When low-density a-InGaZnO4 (4.75 g/cm³) with interstitial H (168-atom sample no. 6, Fermi level at the conduction band minimum, against ½H2) is calculated with HSE06 (remark: a learned potential made the glass; the activation energy is too high, to judge by measurements), the sum of the lowest formation energy and the long-range migration barrier, charge +1 is 0.49 eV.